First-principles data

When AlBiO₃ (space group C2/m) (+2% equibiaxial strain in (001)) is calculated with AM05 (remark: doubtful), the hole mass (harmonic mean over directions) is 2.086 m_e.
When ZrNb₃CrN₅ (space group Imm2) is calculated with DFT-PBEsol, the magnetic moment is 0.2 μB per atom.
We ran TASK on C₁₂H₂₄N₂S₂ (space group P1̄) and found that its theoretical band gap is 2.4 eV.
When HfTiN₂H₂ (space group P4mm) is calculated with DFT-PBEsol, the density of states within about 0.2 eV of the Fermi level is 0.092 states/eV per atom.
We ran r2SCAN+D3(BJ) on ZrTaNbMoS₈ (space group Cm) and found that its volume is 20 Å³ per atom.
When Mn2CoIn (space group F-43m) is calculated with MS-PBEl (remark: doubtful), the theoretical band gap is 0.0 eV.
When V₂Fe₃Ni₃ (space group Pmmm) is calculated with PBEsol+DMFT, the largest lasting moment of a d shell in the paramagnet is 1.088 μB, the largest instantaneous moment of a d shell is 2.041 μB and the mass enhancement of the quasiparticles is 2.042.
When FePt₂Ni (space group P4/mmm) (-0.75% equibiaxial strain in (001)) is calculated with WC, the density of states within about 0.2 eV of the Fermi level is 0.845 states/eV per atom, the mean Fermi velocity is 3.346 10⁵ m/s, the spin polarisation near the Fermi level is -55.35 % and the largest spin moment on one atom is 3.211 μB.
We ran SCAN on BaPdIrSi2 (space group I-4m2) and found that its theoretical band gap is 0.0 eV.
When YSc₄BN₆ (space group P2/m) is calculated with DFT-HSE06, the theoretical smallest direct gap is 1.268 eV.
When Sr2Mn4SnSi3 (space group Amm2) is calculated with DFT-r2SCAN, the density of states within about 0.2 eV of the Fermi level is 0.480 states/eV per atom, the spin polarisation near the Fermi level is -30.43 % and the largest spin moment on one atom is 2.471 μB.
When ScInSe₂ (space group R3m) is calculated with PET-OMAD-S (machine-learned potential), the elastic constant C44 is 22.85 GPa, the Poisson's ratio (Hill average) is 0.275, the longitudinal speed of sound in a polycrystal is 3.668 km/s, the transverse speed of sound in a polycrystal is 2.044 km/s and the elastic Debye temperature is 234.2 K.